1. MgHfZrPd [P4mm], scandium-for-hafnium substitution (ScHf), 1 in 8: DFT (PBEsol) electronic density of states near the Fermi level (within about 0.4 eV) 0.595 states/eV per atom
2. ordered Mg₀.₂₅Zn₀.₇₅Te(112̄0) slab [P3m1], 10.8 Å film: DFT (PBEsol) E_surf 0.28 J m⁻²
3. Na₄H₈InBO₈Cl₂ [P4̄m2]: GW (G0W0@r2SCAN) calculated band gap 6.91 eV
4. orthorhombic LaTiO3 [Pnma], Ag substituting for Ti, 1 in 8: DFT (PBEsol) substitutional energy 4.73 eV
5. In₃Al₂N₂P₃ [Imm2]: PET-OMAD-S (machine-learned potential) bulk modulus K 95 GPa
6. Mg₃Ag₂Al₇ [R3̄m], tin-for-aluminum substitution (SnAl) (7-fold site), 1 in 28: TASK (remark: doubtful) electronic density of states near the Fermi level (within about 0.4 eV) 0.274 states/eV per atom
7. K2LiGaAs2 [Cmce], (110) surface, 14.4 Å film: MACE-MPA-0 (machine-learned potential) E_surf 0.39 J m⁻²
8. HfVS₂Se₂, bismuth-for-vanadium substitution (Bi(V)) in a sheet, 1 in 6: DFT (PBEsol) work function φ 5.59 eV
9. LiH₂N, neutral vacant lithium site (VLi) in a sheet, 48-atom cell: TM work function φ 4.62 eV
10. La₃N₂S(112̄0) slab [P3̄m1], 3.8 Å film: vdW-DF3-opt1 electronic density of states near the Fermi level (within about 0.2 eV) 0.695 states/eV per atom
11. ordered AlP₀.₂₅As₀.₇₅(112̄0) slab [P3m1], 4.0 Å film: SCAN+rVV10 ionization potential (IP) 6.01 eV
12. MgAg2TiS4 [I-4], Br substituting for S, 1 in 16: TPSS calculated HOMO-LUMO energy gap ΔEHL 0.097 eV
13. Ca₂MgPAs [Cmc2₁]: PET-MAD-S 1.6+D3(BJ) (machine-learned potential) E_f -1.29 eV/atom
14. MgScPt [P31m], In substituting for Mg, 1 in 9: r2SCAN+SOC (remark: doubtful: it includes the strain energy of another functional's geometry) substitutional energy -0.20 eV
15. La₃YO₆ [P6̄m2]: BEEF-vdW calculated max. energy gap near EF 1.671 eV, calculated HOMO-LUMO energy gap ΔEHL 1.671 eV
16. CaYSe2 [P4/mmm]: DFT (r2SCAN) a 4.114 Å, cell parameter along the c axis 5.827 Å
17. PdNi₂B(0 0 1) slab [Cmcm], 10.0 Å film: DFT (PBEsol) E_surf 2.36 J m⁻²
18. Sb3AsS6 [P21/m], Br substituting for S (site 3 of 6), 1 in 24: rVV10 (remark: doubtful) substitutional energy -0.53 eV
19. Au₃SbBi₂, slab cut parallel to the (100) plane, about 14 Å thick ({11-20} on the underlying hexagonal axes): HISS (remark: doubtful: this k-mesh is coarse for a metal) work function φ 4.42 eV
20. NbRu2Cu [P4/mmm], neutral Cu-on-Nb antisite, 32-atom cell, from the pure elements: DFT (PBEsol) defect formation energy 2.31 eV
21. BaMgPt₂Zn [I4̄m2], iridium-for-platinum substitution (IrPt), 1 in 10: GAM (remark: doubtful: it includes the strain energy of another functional's geometry) substitutional energy 1.36 eV
22. MgCd₄S₃Se₂ [R3m]: r2SCAN+D3(BJ) mh* (harmonic average over directions) 0.399 m_0
23. TiNiSi₄ [C2/m], neutral vacant nickel site (VNi), 36-atom cell, from the pure elements: hybrid DFT (HSE06) (remark: doubtful: it includes the strain energy of another functional's geometry) defect formation energy 2.34 eV
24. Ca3Ag2Zn [P4/mmm], Zr substituting for Ca (next to 4 Ag and 4 Zn), 1 in 12: MACE-MPA-0 (machine-learned potential) substitutional energy 0.64 eV